Crystal, Symmetry, System, Theory, Remark, Result
LaCu2Si, R-3m, on the lattice of LaNi2Si, DFT-r2SCAN, -, mean distance to the nearest neighbour 2.527 Å; mean distance from the Cu site to its 6 nearest neighbours 2.438 Å
alpha′-Ga2S3, Cc, at 2 GPa, DFT-r2SCAN, doubtful: two programs disagree under PBEsol, mean distance to the nearest neighbour 2.236 Å; shortest distance from Ga to its first shell of neighbours 2.193 Å; longest distance from Ga to its first shell of neighbours 2.316 Å
Al2GaBN4, I-4, "-3% biaxial strain in the (001) plane, other dimensions held", DFT-PBEsol, -, mean distance to the nearest neighbour 1.691 Å; shortest distance from B to its first shell of neighbours 1.584 Å; longest distance from B to its first shell of neighbours 1.584 Å
Ni4Pt, I4/m, "-4.5% uniaxial strain along [110], other dimensions held", DFT-r2SCAN, -, mean distance to the nearest neighbour 2.416 Å; shortest distance from Pt to its first shell of neighbours 2.462 Å; longest distance from Pt to its first shell of neighbours 2.539 Å